Calculations on Al6CuAgNi2 (space group P3m1) with PBEsol yield a D(E) averaged from about 0.2 eV below to about 0.2 eV above EF of 0.206 states/eV per atom.
With r²SCAN, we obtain for Zn4SnO5 (space group Immm) a D(E) averaged from about 0.2 eV below to about 0.2 eV above EF of 0.026 states/eV per atom.
With r2SCAN+rVV10, we obtain for BiInAu2Sn (space group P3m1) a D(E) averaged from about 0.2 eV below to about 0.2 eV above EF of 0.358 states/eV per atom.
Calculations on In3S4 (space group P-43m) with revTPSS yield a D(E) averaged from about 0.2 eV below to about 0.2 eV above EF of 0.332 states/eV per atom.
With LDA, we obtain for Al8Ir (space group I4/mmm) (at 10 GPa) a D(E) averaged from about 0.2 eV below to about 0.2 eV above EF of 0.415 states/eV per atom.
With HSEsol, we obtain for GaAu5P (space group P4/mmm) a D(E) averaged from about 0.2 eV below to about 0.2 eV above EF of 0.280 states/eV per atom.
Calculations on TaHf2Ge2 (space group P4/mbm) with HSE06 yield a D(E) averaged from about 0.2 eV below to about 0.2 eV above EF of 0.289 states/eV per atom.
Calculations on Cd3SeTe2 (space group P-3m1) with PBEsol yield a D(E) averaged from about 0.2 eV below to about 0.2 eV above EF of 0.385 states/eV per atom.
With PBEsol, we obtain for Ni5Co (space group Cmmm) a D(E) averaged from about 0.2 eV below to about 0.2 eV above EF of 1.377 states/eV per atom, a spin polarization ratio near the Fermi energy of -77.02 %, a largest atomic spin magnetic moment of 1.707 μ_B, a MAE per atom (> 0 for easy axis) of 0.002 meV/atom, a Ku of 0.035 MJ/m³ and an orbital contribution to the magnetic moment of the most magnetic element of 0.084 μ_B.
Calculations on TiMoV2N4 (space group P-6m2) (lattice parameters set to V2MoCrN4 values) with r²SCAN yield a D(E) averaged from about 0.2 eV below to about 0.2 eV above EF of 0.523 states/eV per atom, a modulus of rigidity (Hill average) of 238.0 GPa, an E_Hill of 596.8 GPa, an elastic modulus C11 of 654.2 GPa, an elastic modulus C12 of 261.1 GPa and an elastic modulus C13 of 238.8 GPa.
Calculations on Al4CuRu (space group C2/m) with HSE06 yield a D(E) averaged from about 0.2 eV below to about 0.2 eV above EF of 0.155 states/eV per atom.
Calculations on Pb2CdSSe2 (space group I4mm) (+1.6% biaxial strain in the (001) plane, other dimensions held) with LDA yield a D(E) averaged from about 0.2 eV below to about 0.2 eV above EF of 0.085 states/eV per atom.
Calculations on Co4Ta2Si3Ge (space group Amm2) (on the lattice of Co4V2Si3Ge) with HSE06 yield a D(E) averaged from about 0.2 eV below to about 0.2 eV above EF of 0.330 states/eV per atom.
With PBEsol+SOC, we obtain for infinite-layer CuSrO2 a D(E) averaged from about 0.2 eV below to about 0.2 eV above EF of 0.182 states/eV per atom and a mean carrier speed at the Fermi energy of 6.651 10⁵ m/s.
Calculations on Pd3Cu5Co (space group Imm2) (at 20 GPa) with PBEsol yield a D(E) averaged from about 0.2 eV below to about 0.2 eV above EF of 0.888 states/eV per atom, a spin polarization ratio near the Fermi energy of -64.94 % and a largest atomic spin magnetic moment of 1.603 μ_B.
With PBEsol, we obtain for Cu3NiCo4 (space group R-3m) (+1% (10-10) biaxial strain, out-of-plane dimension fixed) a D(E) averaged from about 0.2 eV below to about 0.2 eV above EF of 1.086 states/eV per atom, a spin polarization ratio near the Fermi energy of -72.25 %, a largest atomic spin magnetic moment of 1.627 μ_B and an average in-plane stress (σxx + σyy)/2 (tensile > 0) of 4.491 GPa.
With GFN1-xTB (tight binding), we obtain for B3AlN3As (space group Pmm2) a D(E) averaged from about 0.2 eV below to about 0.2 eV above EF of 0.183 states/eV per atom.
With SOGGA, we obtain for RhNb (space group Cmmm) a D(E) averaged from about 0.2 eV below to about 0.2 eV above EF of 0.889 states/eV per atom and a mean carrier speed at the Fermi energy of 4.028 10⁵ m/s.
Calculations on Ag3Sn (space group Fm-3m) with LAK yield a D(E) averaged from about 0.2 eV below to about 0.2 eV above EF of 0.236 states/eV per atom and a mean carrier speed at the Fermi energy of 11.53 10⁵ m/s.
With AM05, we obtain for β1-trinickel silicide (+1% (110) biaxial strain) a D(E) averaged from about 0.2 eV below to about 0.2 eV above EF of 0.568 states/eV per atom, a mean carrier speed at the Fermi energy of 1.476 10⁵ m/s, an E(ε) − E(0) of 3.028 meV/atom and an average in-plane stress (σxx + σyy)/2 (tensile > 0) of 4.522 GPa.
Calculations on BiAg6Au2 (space group Immm) (at 1.5 GPa) with r2SCAN+SOC (remark: doubtful: the k-mesh, or the interpolation on it, may be too coarse) yield a D(E) averaged from about 0.2 eV below to about 0.2 eV above EF of 0.247 states/eV per atom.
Calculations on Ta (space group Pm-3n) with OFR2 yield a D(E) averaged from about 0.2 eV below to about 0.2 eV above EF of 0.901 states/eV per atom.
With PBEsol, we obtain for In4Sc5Ge (space group P4/mmm) (-1.5% (110) biaxial strain) a D(E) averaged from about 0.2 eV below to about 0.2 eV above EF of 1.058 states/eV per atom, an E(ε) − E(0) of 3.963 meV/atom and an average in-plane stress (σxx + σyy)/2 (tensile > 0) of -2.145 GPa.
Calculations on Hf5Ni4Ge (space group P4/mmm) with HSE06 yield a D(E) averaged from about 0.2 eV below to about 0.2 eV above EF of 0.502 states/eV per atom.